Calculated properties

At the PET-OMat-S (machine-learned potential) level, a neutral As vacancy (next to 2 Ga and 2 In) in In2Ga2AlAs5 in I-4m2 (30-atom cell, from the pure elements) shows a formation energy E_f of 2.25 eV.
According to PBEsol+SOC, Li_Bi^{0} in monoclinic LiSn2BiSe4 in P2/m (32-atom simulation cell, with respect to the elemental phases) (remark: doubtful: it includes the strain energy of another functional's geometry) has a formation energy E_f of -0.82 eV.
According to r2SCAN, V_Ba^{0} in cubic ordered Ba0.75Sr0.25Au in Im-3m (32-atom simulation cell, with respect to the elemental phases) has a formation energy E_f of 1.64 eV.
At the r2SCAN+rVV10 level, V_Hf^{0} (next to 12 Fe, 3 Hf and 1 Ta) in trigonal Hf2ZrTaFe8 in P3m1 (36-atom simulation cell, with respect to the elemental phases) shows a formation energy E_f of 4.05 eV.
At the PET-MAD-S 1.6 (machine-learned potential) level, Ru_Ta^{0} in monoclinic TaRu5 in C2/c (36-atom supercell, Ru-rich conditions) shows a formation energy E_f of 0.44 eV.
At the MS-B86bl level, H_i^{0} in monoclinic ordered K1.5Na0.5ZnSn in Pm (32-atom simulation cell, with respect to the elemental phases) (remark: doubtful: it includes the strain energy of another functional's geometry) shows a formation energy E_f of 0.44 eV.
At the PBEsol level, H_i^{0} in orthorhombic YSc2PtGa3Ge2 in Amm2 (36-atom simulation cell, with respect to the elemental phases) shows a formation energy E_f of 0.31 eV.
At the HSE06 level, V_O^{0} (site 1 of 3) in monoclinic NiSiO3 in C2/c (40-atom simulation cell, with respect to the elemental phases) (remark: doubtful: the run may have ended in a false, metastable or unconverged electronic or spin state) shows a formation energy E_f of 5.72 eV.
According to HSE06, a neutral Ba vacancy (14-fold site) in Ba3In5 in P63/mmc (32-atom cell, Ba-rich) (remark: doubtful: it includes the strain energy of another functional's geometry) has a formation energy E_f of 2.17 eV.
At the PBEsol level, V_C^{0} (next to 1 Hf, 3 W and 2 Zr) in monoclinic ordered Hf0.5Zr0.5WC2 in C2/m (32-atom simulation cell, with respect to the elemental phases) (remark: doubtful: it relaxed to a cell whose proportions differ from the given one's by over 8%) shows a formation energy E_f of 0.29 eV.
According to rVV10, V_S^{0} (site 4 of 7) in trigonal Hf3TaS7Se in P3m1 (36-atom simulation cell, with respect to the elemental phases) has a formation energy E_f of 2.68 eV.
According to PET-OMAD-S (machine-learned potential), a neutral Mo vacancy (next to 1 C and 2 N) in Ti5Mo3C2N2 in C2 (36-atom cell, from the pure elements) has a formation energy E_f of 2.90 eV.
At the r2SCAN level, V_Au^{0} (site 1 of 4) in triclinic La3Au8Al3 in P-1 (28-atom simulation cell, with respect to the elemental phases) shows a formation energy E_f of 1.11 eV.
At the PET-OMat-S+D3(BJ) (machine-learned potential) level, V_S^{0} (site 1 of 6) in trigonal ordered HgS0.75Se0.25 in P3m1 (48-atom simulation cell, with respect to the elemental phases) shows a formation energy E_f of 1.18 eV.
According to r2SCAN+SOC, V_Pd^{0} in trigonal Pd2NiTe6 in P-31m (27-atom simulation cell, with respect to the elemental phases) has a formation energy E_f of 1.66 eV.
At the MS-PBEl level, a neutral Y vacancy in Y3Fe4Si4 in I-43m (33-atom cell, from the pure elements) (remark: doubtful: it includes the strain energy of another functional's geometry) shows a formation energy E_f of 3.54 eV.
At the optB86b-vdW level, a neutral Cu-on-Nb antisite in Nb2Co3Cu in R-3m (24-atom cell, from the pure elements) (remark: doubtful: it includes the strain energy of another functional's geometry) shows a formation energy E_f of 0.74 eV.
According to optB88-vdW, a neutral Zr interstitial in Zr2AuZn in I4/mmm (32-atom cell, from the pure elements) (remark: doubtful: it includes the strain energy of another functional's geometry) has a formation energy E_f of 2.97 eV.
According to PET-MAD-S 1.6 (machine-learned potential), V_Ti^{0} (site 3 of 5) in monoclinic ordered Zr0.25Ti1.75C in Pm (36-atom simulation cell, with respect to the elemental phases) has a formation energy E_f of 4.62 eV.
According to r2SCAN+rVV10, V_Hf^{0} in cubic ordered Hf0.5Zr0.5Ni2 in F-43m (24-atom simulation cell, with respect to the elemental phases) has a formation energy E_f of 0.88 eV.
At the HSE06 level, Ni_Si^{0} in cubic Ca3Ni4Si4 in I-43m (33-atom simulation cell, with respect to the elemental phases) (remark: doubtful: it includes the strain energy of another functional's geometry) shows a formation energy E_f of 1.82 eV.
At the PBEsol level, V_Si^{0} in a sheet of Ti2SiAsTe2 (24-atom simulation cell, with respect to the elemental phases) (remark: doubtful) shows a formation energy E_f of 0.79 eV.
At the r2SCAN+D3(BJ) level, V_Cu^{0} in tetragonal CaCu2Sb2O4Se2 in I4/mmm (44-atom simulation cell, with respect to the elemental phases) shows a formation energy E_f of 1.25 eV.
At the r2SCAN level, a neutral Cd vacancy (site 1 of 3) in Cd6SSe2Te3 in P-4m2 (24-atom cell, from the pure elements) (remark: doubtful: the cell, or its vacuum, may be too small for this result) shows a formation energy E_f of 2.66 eV.
According to LDA, La_Tl^{0} (site 1 of 2) in monoclinic LaScTl2Se4 in P2/m (32-atom simulation cell, with respect to the elemental phases) (remark: doubtful: it includes the strain energy of another functional's geometry) has a formation energy E_f of -1.16 eV.
According to r2SCAN+D3(BJ)-ATM, V_Cd^{0} (site 4 of 6) in trigonal ordered Cd0.75Zn0.25S0.125Se0.875 in P3m1 (48-atom simulation cell, with respect to the elemental phases) (remark: doubtful: it includes the strain energy of another functional's geometry) has a formation energy E_f of 3.71 eV.
At the r2SCAN level, As_i^{0} in tetragonal ordered AlAs0.25Sb0.75 in I-42m (32-atom simulation cell, with respect to the elemental phases) shows a formation energy E_f of 2.72 eV.
According to PBEsol, V_N^{0} in orthorhombic Sc2InN in Cmcm (32-atom simulation cell, with respect to the elemental phases) has a formation energy E_f of 4.48 eV.
According to r2SCAN, V_Ge^{0} (next to 1 Ge and 4 Ru) in tetragonal Ca2Ru3CoGe4 in P-4m2 (30-atom simulation cell, with respect to the elemental phases) has a formation energy E_f of 3.40 eV.
According to r2SCAN, V_Cu^{0} in cubic LiCu3MnSe4 in P-43m (36-atom simulation cell, with respect to the elemental phases) has a formation energy E_f of 0.99 eV.
At the PET-OMat-S (machine-learned potential) level, V_C^{0} (site 1 of 2) in triclinic Hf5C3Sn2 in P-1 (30-atom simulation cell, with respect to the elemental phases) shows a formation energy E_f of 3.24 eV.
According to PBEsol, Ga_Pd^{0} in rhombohedral Ca2Pd3Ga in R-3m (24-atom simulation cell, with respect to the elemental phases) has a formation energy E_f of 0.59 eV.